Calculated properties

crystal, space group, method, states at Fermi level with spin-orbit coupling [per eV per atom]
CaCu2Sb2, I4/mmm, r²SCAN, 0.42